Computed values

1. BaCa2Si3O9 (P-1), (001) surface, ending in O over 2 O, from the bulk band edges: r2SCAN VBM depth below vacuum 5.9 eV
2. L-SbOF(101), terminated by F over Sb: r2SCAN+rVV10 perpendicular relaxation of the outermost fluorine atoms away from the slab's central plane -0.19 Å
3. Nd3Au3Bi4 (I-43d), (100) surface, ending in 2 Bi over Nd2Au2: r2SCAN+rVV10 work function 3.9 eV
4. Mn3As (Cmcm), neutral As vacancy, As-rich: r2SCAN defect formation energy 3.2 eV
5. CdTe (F-43m), Si diffusing interstitially, zinc-blende, neutral: r2SCAN E_mig for 3D diffusion 0.49 eV
6. Sc3SnC (Pm-3m), dilute Al solute: r2SCAN (remark: it replaces Sn; with a chemical potential of -2.75 eV for the replaced atom) heat of solution ΔH_sol from the pure element -1.98 eV
7. BaAg2SnSeS3 (P1), Al on the Sn site: HSE06 E(0/1-) - E_VBM 0.04 eV, E_CBM - E(0/1-) 1.17 eV
8. Sr4RhTaO8 (Cmmm), Sr antisite on the Rh site, at the chemical potential limit most favorable to the defect: r2SCAN with HSE06 band edges (remark: further charges may be stable) formation energy ΔEf with the Fermi level at the center of the bandgap 2.04 eV
9. BaMoO3(SeO3) (P21/c), (010)-oriented surface, terminated by half a plane of O over O, Mo, half a plane of O and Se, from the bulk band edges: HSE06 electron affinity (EA) 4.2 eV
10. Zr0.75Hf0.25Ge2 (Cmcm), random alloy: r2SCAN ΔHf -0.6 eV/atom
11. C7H14N2O4 (P-1), Cl on O's site, site 2i at 0.37 0.53 0.31, in equilibrium with the phases into which the crystal would decompose: r2SCAN+rVV10 with HSE06 band edges formation energy at the VBM for charge state +1 -1.55 eV, formation energy at the VBM for charge state 0 1.89 eV, formation energy at the VBM for charge state -1 5.85 eV
12. β-MoB2(10-14), terminated by MoB2 over MoB2: r2SCAN E_surf 2.4 J/m²
13. rhombohedral YOF, O vacancy defect: DD-RSH-CAM (remark: further charges may be stable) E(1-/2-) - E_VBM 7.64 eV, E_CBM - E(1-/2-) 0.90 eV
14. Y3SbTe2 (Immm), (011) surface, ending in half a plane of Y over Te, Y and Sb: r2SCAN+rVV10 perpendicular relaxation of the outermost yttrium atoms away from the slab's central plane -0.50 Å
15. low-temperature argyrodite Ag8SnSe6(110), terminated by Se over Ag, Ag and Ag, from the bulk band edges: r2SCAN VBM depth below vacuum 5.5 eV
16. AlN, Cl diffusing interstitially, wurtzite, +1 charge state: r2SCAN (remark: this method missed its lab check) barrier to long-range migration in 3D 1.49 eV
17. HgGeSe(100) (P21/m), terminated by Hg over Se: r2SCAN+rVV10 E_surf 0.4 J/m²
18. K3ZnH5(110) (I4/mcm), terminated by K2H2 over K, from the bulk band edges: HSE06 electron affinity (EA) 0.1 eV
19. GaCrNbO6 (P42nm), (110) surface, ending in 3 O over Ga2Cr2Nb2O6: r2SCAN E_surf 0.7 J/m²
20. clinopyroxene CaMgGe2O6(110), terminated by O over Ca, from the bulk band edges: HSE06 VBM depth below vacuum 7.3 eV
21. rhombohedral La2NiMnO6(10-11) (R-3), terminated by half a plane of Ni over O: r2SCAN+U unoccupied surface-state depth (Ec − Ess) 0.19 eV, directionally averaged tensile surface stress -0.5 N/m
22. Si2N2O, Na diffusing interstitially, orthorhombic, +1 charge state: RPA+ on HSE06's orbitals (remark: this method missed its lab check) migration energy barrier in the [0 0 1] direction 0.56 eV
23. Ce3BeCrS7 (P63), (10-10) surface, ending in half a plane of Cr over S, S and S, from the bulk band edges: r2SCAN electron affinity (EA) 3.7 eV
24. BaP4Te2(001) (Pnma), terminated by Te over P, P, BaTe and 2 P: r2SCAN+rVV10 E_surf 0.5 J/m²